compound  space group  theory  formation enthalpy [eV per atom]
Ba₂ScPaO₆  #123  r2SCAN meta-GGA  -3.60